First-principles data

compound & symmetry & system & theory & remark & result \\
\hline
surface step RhF* + H* → Rh* + HF* on RhAl(110) terminated by both Al and Rh & - & - & RPBE//rev-vdW-DF2 & the saddle is only one stage's, and another may be higher; DFT didn't follow the whole path & activation energy relative to the separately adsorbed reactants 0.66 eV \\
the reaction CH2C* → CH2* + C* on Mo/Si-terminated tetragonal MoSi2(110) & - & - & rev-vdW-DF2 & not checked against measurements & ΔE of reaction with adsorbates at infinite separation 0.48 eV \\
(101) face of alpha-cristobalite SiO$_2$ with 2.4 O-bound trimethylsilyl groups and 2.4 OH groups per square nanometre & - & C atom (in a molecule with no bond to the surface; bonded to H and 2 C; one of 3 alike) of intact adsorbed pyridine, surface coverage 0.61 nm⁻² & r²SCAN+rVV10 & one of several forms of this termination & C–H bond length 1.08 Å; C–C bond length 1.39 Å; height along the surface normal, measured from the adsorbate-free slab's topmost heavy atom 1.1 Å \\
reaction Ti(C6H6)2* → Ti(cyclo[CCHCHCHCHCH])(C6H6)* + H* on Si-terminated C49-TiSi2(021) (axes a < c < b) & - & - & RPBE//rev-vdW-DF2 & the reactant is unbound in this method, so this means little & E$_{TS}$ − E$_{IS}$, with the adsorbed reactant as initial state 1.11 eV \\
Ti substituting for Al at the Σ5 (310)[001] symmetric tilt grain boundary in CsCl-type RuAl & - & 1.18 solute atoms per nm² & RPBE & not checked against measurements; the solute's site lies off the boundary plane & segregation energy from the same sort of site in bulk RuAl (negative if bound) at the most stable site 0.10 eV \\
indium gallium zinc oxide & P2/m & Cr$_{i}$ diffusion, with its cations ordered, path: the lowest for long-range travel along one line, charge +3 & PBEsol & depends on the cell's size; a rival form or path lies close; not checked against measurements & pressure derivative of the migration barrier, dE_m/dP -1.4 Å3 \\
Cl atom adsorbed on the W(110) surface & - & - & detailed balance with unit sticking on RPBE//rev-vdW-DF2 & the same calculation in rev-vdW-DF2 missed its lab check on binding energies & log10(k$_d$/s⁻¹) for desorption at 200 °C -24.2; log10(k$_d$/s⁻¹) for desorption at 300 °C -17.4; log10(k$_d$/s⁻¹) for desorption at 400 °C -12.7 \\
gas-phase dissociation SiH(NHtBu) → SiH + NHtBu & - & - & r²SCAN-D4//ωB97X-D3(BJ) & not checked against measurements & energy required to break the bond at T = 0 K 4.14 eV \\
uncovered (111) face of CoSi$_2$ with a terminal silicon–cobalt–silicon trilayer & - & Si atom (in Cl2Si; bonded to 2 Cl, and to Co and Si of the surface) of reacted SiHCl3 (split into Cl2Si (on Co and Si), H (on Si) and Cl (on Co and Si)), surface coverage 0.91 nm⁻² & PBEsol ΔSCF on r²SCAN+rVV10 geometries & not checked against measurements; other products may be lower & shift in silicon 2p3/2 binding energy, after addition of the substrate's work function before adsorption, from that of silicon bonded to H and 3 Cl in SiHCl$_3$ vapour -2.94 eV \\
beta-tungsten monoboride & - & (110) surface orientation, [001] transport direction, no grain boundaries, purely diffuse surface scattering & r²SCAN + a Boltzmann size-effect model & not checked against measurements; its bulk resistivity comes from a calculation that missed its lab check & ρ(295 K) of a square wire, w = h = 5 nm 22.5 μΩ·cm; ρ(295 K) of a square wire, w = h = 10 nm 16.7 μΩ·cm; ρ(295 K) of a square wire, w = h = 20 nm 13.6 μΩ·cm \\
a-SiN:H with 20 at.% H (Si$_{44}$N$_{62}$H$_{26}$ model) & - & reaction Si-H + HBr → Si-Br + H2 of one molecule with one Si-H bond, at one 1.48 Å bond picked for a low transition state, with the attacked Si bonded to H at 1.48, N at 1.74, N at 1.75 and N at 1.78 Å, and the leaving H to 1 Si, at the transition state & r²SCAN+rVV10 & the glass is a bond-switching model & partial charge of the attacked silicon from Bader analysis 2.94 e; AIM charge on the departing hydrogen atom -0.04 e; AIM charge on the bromine atom from the reactant molecule -0.65 e; q$_{Bader}$(transferred H) -0.06 e \\
amorphous ternary oxide containing gallium and zinc in a mole ratio of 5 to 1 & - & O atom (bonded to 2 Ga and 1 Zn; 2.90 Å from the defect) at an O vacancy (charge +2; the missing O was bonded to 3 Ga; nearest metals Ga at 2.3 Å, Ga at 2.3 Å, Ga at 2.6 Å, Ga at 2.8 Å and Ga at 3.5 Å) & r²SCAN & not checked against measurements; a learned potential made the glass; without the cell's charged background, about 0.2 eV higher per unit of positive charge; with the core hole its sign may differ & initial-state O 1s core-level binding energy shift relative to the O average in the defect-free film 0.18 eV; defect-induced initial-state shift in the O 1s binding energy of the same atom 0.29 eV \\
the gas-phase reaction SiI3OC(CH3)(CHC(CH3)(O)) → CH3C(O)CHCCH2 + SiI3OH & - & - & PBE0-D3(BJ) & - & ν‡ (magnitude of the imaginary frequency) 1014 cm⁻¹; C-H bond length in the transition state (breaking bond) 1.195 Å; C-O bond length in the transition state (breaking bond) 2.337 Å; O···H distance in the TS geometry (bond making) 1.55 Å \\
amorphous multicomponent oxide with In, Ga and Zn cations in a mole ratio of 10:1:1 & - & O atom (bonded to 4 In; 3.55 Å from the defect) at an O vacancy (charge +2; the missing O was bonded to 3 In; nearest metals In at 1.7 Å, In at 2.3 Å, In at 2.4 Å, In at 3.1 Å and In at 3.3 Å) & r²SCAN & not checked against measurements; a learned potential made the glass; includes a lasting rearrangement of the glass; without the cell's charged background, about 0.2 eV higher per unit of positive charge; with the core hole its sign may differ & initial-state O 1s core-level binding energy shift relative to the O average in the defect-free film 0.14 eV; defect-induced initial-state shift in the O 1s binding energy of the same atom 0.01 eV \\
gas-phase reaction SnMe3(SiCl3) → SnMe3 + SiCl3 & - & - & PBE0-D3(BJ) & - & reaction enthalpy for bond cleavage at 298 K 284.7 kJ mol⁻¹; entropy of reaction, ΔS$_{rxn}$ (T = 298 K, P = 1 bar) 177 J/(mol K) \\
cubic gallium(III) antimonide & - & nearest-neighbor H$_{i}$–H$_{i}$ pair, minimum-energy configuration at every charge state & DD-r²SCAN & not checked against measurements & elastic dipole P at charge 0, with P$_{ij}$ = P δ$_{ij}$ (positive for expansion of the host) 2.4 eV \\
initially clean beta-Si$_3$N$_4$(10-10) with 3 O substituted for 2 N at each of 2.3 × 10¹⁴ sites/cm² & - & surface area of 1.32 nm² per cell & r²SCAN+rVV10 & a rebuilt layer, which a real surface needn't reach; from a provisional projection & initial mean ICOHP of intact Si–N backbonds, surface Si later bonded to 1 added O -7.81 eV; back-bond strength as mean ICOHP after modification, intact Si–N bonds of surface Si bonded to 1 added O -8.01 eV \\
monoclinic HfO$_2$ (P21/c) alloyed with Gd and Ta at 3.12% and 3.12% of the metal sites, respectively & - & zero external stress, random alloy modelled by one Hf$_{30}$GdTaO$_{64}$ SQS & r²SCAN+rVV10 & not checked against measurements & mean optical dielectric constant 4.61 \\
ZrNiGa & P-62m & r2SCAN-relaxed structure & r²SCAN + SOC & - & ⟨v$_F$⟩ 4.24 ×10⁵ m/s \\
the B20 CoSi(001) / 7.8 F atoms per nm² / B20 CoSi(001) junction & - & listed from the bottom up, close-packed rows parallel & r²SCAN + Landauer transport & this method missed its lab check on sharp joins of pure metals; an idealized interface; sensitive to the cell, as the crystal has few channels & specific resistance of the spin-up channel 142 fΩ m²; spin-down RA product 519 fΩ m² \\
amorphous In-Zn oxide (In:Zn = 1:3) & - & O atom (neighbours Zn at 1.92 Å (which has 3 O), Zn at 2.05 Å (4 O), Zn at 2.06 Å (4 O), In at 2.18 Å (5 O); 2.78 Å from the defect) at an O vacancy (charge +2; the missing O was bonded to 4 Zn; nearest metals Zn at 2.4 Å, Zn at 2.5 Å, Zn at 2.5 Å, Zn at 2.6 Å and Zn at 2.8 Å), 1 eV broadening, energy scale calibrated to ZnO's measured peak & r²SCAN with a full core hole & such values missed their lab check; a learned potential made the glass & X-ray absorption onset E$_{onset}$ at the O K edge (0.25 Mb criterion) 531.77 eV; absorption-weighted mean photon energy ⟨E⟩ at the O K edge from 528 to 548 eV 538.61 eV; O K-edge XAS peak position (1st of 4 peaks) 533.4 eV; O K-edge absorption peak energy (2nd of 4 peaks) 538.3 eV; O K-edge XANES peak position (peak 3 of 4) 540.8 eV; X-ray absorption peak energy E$_p$ (O K edge, 4th of 4 peaks) 546.5 eV \\
theta-tantalum(III) nitride & - & Mg$_{Ta}$ defect & PBEsol & not checked against measurements & relaxation volume -0.3 Å3; on-site magnetic moment of the solute 0.0 μB; ΔM$_{tot}$ (defective minus pristine cell) 0.0 μB; strain derivative of the formation energy under tensile biaxial strain in the (001) plane -51 meV/%; ∂E$_{form}$/∂ε for [100] uniaxial loading with free lateral relaxation, tensile strain positive -18 meV/% \\
aqueous cleavage of the Si-O bond of Si(OH)3-OH by F⁻ with NH4⁺ & - & associative mechanism, 3 additional explicit waters, preformed etchant complex at 1 mol/L & DLPNO-CCSD(T)/CBS//B3LYP-D4 plus ωB97M-V/SMD solvation & this method missed its lab check; the change with temperature is unreliable & log10 of the Eyring rate constant per bond (s⁻¹) at 80 °C and 1 M preassociated etchant 3.7 \\
0°-aligned heterobilayer with a WSe$_2$ bottom layer, a MoSe$_2$ top layer and the stacking sequence AbA CaC & - & registry given from bottom to top, anions as capital letters, strained to the same lattice parameter, out-of-plane external E-field D/ε0, upward taken as positive, nuclei clamped & HSE06 on r²SCAN+rVV10 geometries & not checked against measurements & calculated E$_g$ (E$_{ext}$ = -2 V/nm) 1.443 eV; calculated E$_g$ (E$_{ext}$ = 0 V/nm) 1.657 eV; calculated E$_g$ (E$_{ext}$ = 2 V/nm) 1.790 eV \\
gas-phase reaction AlMe2(OiPr) + H2O → AlMe2(OH) + iPrOH & - & - & transition-state theory on ωB97M(2)//PBE0-D3(BJ) & not checked against measurements; the saddle lies below the separated products; the reactants first form a complex; the barrier from the reactants' complex may be much higher & log10(k′/s⁻¹), with k′ the pseudo-first-order rate constant at 100 Pa co-reactant and 300 °C 6.4; log10(k′/s⁻¹), with k′ the pseudo-first-order rate constant at 100 Pa co-reactant and 400 °C 5.8 \\
a Si dangling bond (backed by two Si and one O) near the interface of HfO2/SiO2 on Si(001) & - & 0.5 Å into the Si from interface 4, the lower (001) face of Si against SiO2, total charge 0, reaction: Si• + H2O → Si-OH + H & r²SCAN & one path at one site in one model; the released atom ends up bonded, not free; only H's modes are counted; not checked against measurements & ΔE$_{ZPE}$‡ (forward, H) -0.219 eV; forward-barrier shift from zero-point motion with deuterium -0.155 eV; zero-point contribution to the barrier of the back reaction with hydrogen -0.126 eV; ZPE(transition state) − ZPE(final state) for deuterium -0.089 eV; reaction-energy shift from zero-point motion for ¹H -0.092 eV; reaction ZPE change, products minus reactants, with D -0.065 eV \\
zinc blende GaN with Gd on 33.3% of the cation sites & - & stress-free, one quasi-random Ga32Gd16N48 cell & PBEsol & not checked against measurements & unit-cell edge length a 4.756 Å \\
bare α-Al2O3(0001) & - & ordered monolayer of the thiol C11H22S (R-SH → RS* + H*, R = undec-10-enyl, H* on a surface anion) & optB88-vdW on rev-vdW-DF2 geometries & not checked against measurements; a small difference, which magnifies errors & ΔE per added molecule (2.56 → 3.41 molecules/nm², ΔE < 0 favorable) -2.3 eV; ΔE per added molecule (3.41 → 5.11 molecules/nm², ΔE < 0 favorable) -2.7 eV \\
TiN (100), bare & - & reaction HBpin → B(pin)* + H* (HBpin = pinacolborane), 1.16 nm² supercell, gas pressure 10 Pa & transition-state theory on rev-vdW-DF2//r²SCAN+rVV10 & this method missed its lab check on sticking probabilities; with estimated vibrations & log10 of the rate constant from the adsorbed state in s⁻¹ at 250 °C 2.1 \\
H at an interstitial site in amorphous In-Ga oxide (In:Ga = 2:1 at. ratio) & - & site-averaged value & HISS & a learned potential made the glass; not checked against measurements; in r2SCAN it would probably ionise first at some sites & smallest activation energy for an elementary H jump between metal cations, charge state -1 0.85 eV \\
unsupported (011) nanosheet comprising 7 cationic layers of m-HfO$_2$ (P21/c) & - & pristine surface & r²SCAN+rVV10 & not checked against measurements & mean QTAIM charge of the cations in cation plane 1 from the surface with the higher vacuum level 2.57 e; mean QTAIM charge of the cations in cation plane 2 from the surface with the higher vacuum level 2.64 e; mean QTAIM charge of the cations in cation plane 3 from the surface with the higher vacuum level 2.66 e; mean QTAIM charge of the cations in cation plane 4 from the surface with the higher vacuum level 2.65 e; mean QTAIM charge of the cations in cation plane 5 from the surface with the higher vacuum level 2.65 e; mean QTAIM charge of the cations in cation plane 6 from the surface with the higher vacuum level 2.64 e \\
amorphous In-Ga oxide (In:Ga = 3:1) & - & O atom (bonded to 3 In and 1 Ga; 2.89 Å from the defect) at an O vacancy holding one H (charge -1; as H on metal; the missing O was bonded to 3 In and 1 Ga; nearest metals In at 2.0 Å, Ga at 2.1 Å, In at 2.5 Å, In at 3.3 Å and In at 3.6 Å) & LAK on r²SCAN geometries & such values missed their lab check; a learned potential made the glass; it may ionize in a larger cell; metals trap two of the electrons, and in HSE06 such forms are almost never as stable as charge +1; includes a lasting rearrangement of the glass; the sign means little, as η is near 1 & ¹⁷O quadrupole coupling constant (C_Q) 2.57 MHz \\